When Hf2PbBaO6 (Imm2) is calculated with DFT (LDA), the ΔE_f is -3.3 eV/atom.
We ran DFT-HSE06 on Zn3HgPb2Te6 (P3m1) and found that its ΔE_f is -0.4 eV/atom.
When Ti3GeTe8 (P2) is calculated with optB86b-vdW (remark: doubtful: it includes the strain energy of another functional's geometry), the alloy formation enthalpy from the Pbcn parent compounds GeTe2 and TiTe2 is 21.91 meV atom⁻¹.
When RhPtAl2 (Cmmm) is calculated with DFT-HSE06 (remark: without LO-TO splitting), the ω_max(Γ) is 342 cm^-1.
We ran DFT-r2SCAN on NaK3ZrSe4 (P-43m) (remark: without LO-TO splitting) and found that its ω_max(Γ) is 265 cm^-1.
We ran MS2 on Ag2Cu3Ni (P-3m1) and found that its electronic DOS in a window of about ±0.2 eV centered on the Fermi energy is 0.469 states/eV per atom.
When GaCo2CrC (P4/mmm) is calculated with DFT (LDA), the electronic DOS in a window of about ±0.4 eV centered on the Fermi energy is 0.923 states/eV per atom, the spin polarization near the Fermi level is -22.95 % and the largest local magnetic moment (spin contribution) is 1.125 μ_B.
We ran r²SCAN+rVV10 on GaB2As2Sb (P3m1) and found that its ΔE_f is 0.1 eV/atom.
We ran DFT-HSE06 on ZnBe2Se3 (Cc) (+1.2% (001) biaxial strain) and found that its calculated E_g^dir is 3.838 eV.
When Sn2PbCdTe4 (P2/m) is calculated with PET-OMAD-S (machine-learned potential) (remark: without LO-TO splitting), the ω_max(Γ) is 119 cm^-1.
When Zn2MgS2Se (I-4m2) is calculated with DFT-r2SCAN, the calculated band-gap energy is 2.6 eV.
When Zr5TiSn2 (I4/mmm) is calculated with DFT (LDA), the cell volume per atom is 20 Å³/atom.
When Ga2BSb3 (P3m1) is calculated with PET-OMAD-S (machine-learned potential), the bulk modulus K is 60 GPa.
We ran SevenNet-l3i5 (machine-learned potential) on SnPbSeS (Pmm2) ((100) in-plane biaxial strain of +3%, no out-of-plane cell relaxation) and found that its strain energy is 13.29 meV atom⁻¹ and its half-trace of the in-plane stress tensor (compression negative) is 2.324 GPa.
We ran rVV10 on ScAlSn (I4/mmm) and found that its electronic DOS in a window of about ±0.2 eV centered on the Fermi energy is 0.486 states/eV per atom.
When ZnAg2F4 (I-4) is calculated with HISS+SOC, the elastic stiffness constant C13 is 22.36 GPa, the elastic stiffness constant C33 is 33.76 GPa, the elastic stiffness constant C44 is 4.02 GPa and the Poisson's ratio (Voigt–Reuss–Hill average) is 0.447.
We ran rVV10 on CoNiS2 (P-4m2) (remark: not the ground state) and found that its electronic DOS in a window of about ±0.2 eV centered on the Fermi energy is 1.194 states/eV per atom, its average band velocity magnitude at E_F is 2.587 10⁵ m/s, its spin polarization near the Fermi level is -6.34 %, its elastic stiffness constant C11 is -22.43 GPa, its elastic stiffness constant C12 is -80.76 GPa and its elastic stiffness constant C13 is 20.22 GPa.
When GaAlSb2 (Pmn21) is calculated with DFT-PBEsol, the harmonic mean of the directional hole effective masses is 0.120 m_e, the G_H is 29.69 GPa, the aggregate Young's modulus Y (VRH) is 75.01 GPa, the Poisson's ratio (Voigt–Reuss–Hill average) is 0.263 and the Vickers hardness (empirical model) is 4.483 GPa. As measured, Al0.5Ga0.5Sb (alloy, F-43m) has a Knoop hardness of 335 kgf/mm² (polycrystal).
We ran DFT-r2SCAN on Ni4PdW (F-43m) and found that its electronic DOS in a window of about ±0.2 eV centered on the Fermi energy is 0.783 states/eV per atom.
When In5ZnRh4La2 (Cmmm) is calculated with SG4 (remark: doubtful: it includes the strain energy of another functional's geometry), the ΔE_f is -0.5 eV/atom.
We ran PET-OMat-S (machine-learned potential) on CrNb5 (Cmmm) (under 5 GPa) (remark: without LO-TO splitting) and found that its ω_max(Γ) is 255 cm^-1.
When ordered Hg0.25Zn0.75Se (P-43m) is calculated with EV93, the calculated band-gap energy is 1.2 eV.
When Zn6SeSTe4 (I222) ((010) in-plane biaxial strain of -2.4%, no out-of-plane cell relaxation) is calculated with Stillinger-Weber (force field) (remark: doubtful: it relaxed to a cell whose proportions differ from the given one's by over 8%; without LO-TO splitting), the ω_max(Γ) is 407 cm^-1.
When AgNaS (Cmme) is calculated with DFT-HSE06, the calculated E_g^dir is 3.525 eV and the harmonic mean of the directional hole effective masses is 0.790 m_e.
When ZnCu2SiSe2Te2 (Fmm2) (+2% [001] uniaxial strain) is calculated with HISS, the calculated band-gap energy is 1.4 eV.
When Ta2AlC MAX phase (P63/mmc) (+1.2% biaxial strain in the (10-10) plane) is calculated with DFT-HSE06, the lowest optical-branch frequency at the BZ center (negative for an imaginary mode) is 63.12 cm^-1.
We ran DFT-PBEsol on ThAgLiRb2O4 (Cm) and found that its average ε_∞ is 4.077 and its polarization-averaged long-wavelength refractive index is 2.019.
When Al3BP3As (Pmm2) (-0.5% (001) biaxial strain) is calculated with GFN1-xTB (tight binding), the strain energy is 0.350 meV atom⁻¹ and the half-trace of the in-plane stress tensor (compression negative) is -0.601 GPa.
We ran DD-RSH-CAM on LaSI (R-3m) and found that its calculated E_g^dir is 4.424 eV.
We ran DFT (LDA) on Zn3Ag2 (R-3m) and found that its calculated band-gap energy is 0.0 eV.
When PtBaSi3 (I4mm) is calculated with r²SCAN+D3(BJ), the ΔE_f is -0.7 eV/atom.
We ran HSE06+D3 on BSF (Amm2) and found that its lattice parameter along the a axis is 2.966 Å, its mass per unit volume is 1.866 g/cm³ and its mean NN distance is 1.483 Å.